With G0W0@ωB97X-D3(BJ)//ωB97X-D3(BJ), we obtain for gaseous SiH3(dmp) (name: (3-dimethylaminopropyl)silane) (remark: not checked against measurements) a binding energy of occupied level 16 (counted from the highest, with levels of like energy grouped) of 20.5 eV, a binding energy of occupied level 17 (counted from the highest, with levels of like energy grouped) of 22.4 eV, a binding energy of occupied level 18 (counted from the highest, with levels of like energy grouped) of 23.1 eV, a binding energy of occupied level 19 (counted from the highest, with levels of like energy grouped) of 24.8 eV and a binding energy of occupied level 20 (counted from the highest, with levels of like energy grouped) of 28.7 eV.